## intermetallic Ta$_{5}$Cu (No. 123)
r2SCAN meta-GGA results
density of states within about 0.2 eV of the Fermi energy: 1.012 states/eV per atom
unscreened plasma energy averaged over polarisation directions: 5.650 eV
ħω_p,ab: 6.383 eV
intraband plasma frequency ω$_{p}$ (E ∥ c): 3.781 eV
directionally averaged resistivity–mean free path product: 7.498 10⁻¹⁶ Ω m²
ρ$_{0λ}$ within the basal plane: 5.922 10⁻¹⁶ Ω m²

## tantalum niobium titanium carbide (TaNb$_{3}$Ti$_{2}$C$_{3}$) (No. 156)
DFT (PBEsol) results
density of states within about 0.2 eV of the Fermi energy: 0.814 states/eV per atom

## intermetallic Hf$_{3}$AgCu$_{2}$ (No. 123)
vdW-DF-cx results
density of states within about 0.2 eV of the Fermi energy: 1.285 states/eV per atom

## ScCoNiB2 (I-4m2)
r2SCAN+rVV10 results
density of states within about 0.2 eV of the Fermi energy: 0.363 states/eV per atom
unscreened plasma energy averaged over polarisation directions: 5.300 eV
ħω_p,ab: 4.560 eV
intraband plasma frequency ω$_{p}$ (E ∥ c): 6.534 eV
directionally averaged resistivity–mean free path product: 10.05 10⁻¹⁶ Ω m²
ρ$_{0λ}$ within the basal plane: 13.16 10⁻¹⁶ Ω m²

## intermetallic CrNi$_{3}$Zn$_{2}$ (No. 123)
HSE06 hybrid DFT results
density of states within about 0.2 eV of the Fermi energy: 0.467 states/eV per atom
Hill-averaged shear modulus G$_{H}$: 78.33 GPa
Young's modulus (Voigt–Reuss–Hill average): 205.8 GPa
second-order elastic constant C$_{11}$: 307.0 GPa
second-order elastic constant C$_{12}$: 95.95 GPa
second-order elastic constant C$_{13}$: 151.0 GPa

## intermetallic LiAgAl$_{2}$ (No. 123), at the lattice parameters of PdAgAl$_{2}$
v2-sregTM results
density of states within about 0.2 eV of the Fermi energy: 0.281 states/eV per atom
average Fermi velocity: 9.058 10⁵ m/s

## niobium nickel silicide (NbNi$_{3}$Si$_{4}$) (No. 146)
optB88-vdW results
density of states within about 0.2 eV of the Fermi energy: 0.501 states/eV per atom

## titanium tin selenide (TiSn$_{2}$Se$_{6}$) (No. 12), -2% biaxial strain parallel to (001)
SCAN results
density of states within about 0.2 eV of the Fermi energy: 0.168 states/eV per atom